Computed values

With DFT-PBEsol, we obtain for a lone Pt ad-atom on Hf(0001) a shortest interatomic distance to Hf at the equilibrium adsorption site (lowest in energy) of 2.57 Å, a Δz from the clean surface's topmost atom, at the most stable binding site of 1.84 Å, an absolute value of the Hirshfeld-projected spin moment on the adatom, most stable site of 0.00 μB and a relative energy of the hcp site with respect to the fcc site of 0.328 eV.